DFT results

hydroxylated monoclinic ZrO2 (-111) facet with 4.5 μ-OH groups per nm², Zr atom (in C6H18N3O3Zr; bonded to 3 N, and to 2 O of the surface) of the adsorbed product of the step O-Zr(NMe2)3* + O3 → O-Zr(NMe2)2(NMeCH2-OOOH)* (earlier: Zr(NMe2)4 binds at O-H and loses NMe2 as HNMe2), coverage 0.75 per nm² by r2SCAN ΔSCF on r2SCAN+rVV10 geometries (remark: its lab check passed, but had no case like this; its calibration, in a metal, may not carry over; the product may have lower forms; less sure for a transition metal in a compound) -> core-level Zr 3d5/2 binding energy (from the vacuum level of the adsorbate-free surface, calibrated to one measured line) 185.41 eV